## ferroelectric orthorhombic hafnia, V_{O}–V_{Hf} center, charge -1, spin 1/2, on the O site with 3 Hf at a mean 2.10 Å, about C1 symmetry, nucleus: Hf with 7 O at 2.03 to 2.25 Å, 2.08 Å from the atom with the most spin
DD-PBE0 on HSE06 geometries results
remark: this charge is never the stable one; the electron may be partly the host's own; the isotropic part lacks core polarization
A_iso(¹⁷⁷Hf): -21.6 MHz
axial hyperfine constant b of hafnium-177 with A∥ = a + 2b: 0.53 MHz